First-principles data

calcium scandium telluride (CaScTe$_{2}$) in R-3m, rhombohedral | DFT-r2SCAN | rigidity modulus 33 GPa | tensile modulus 81 GPa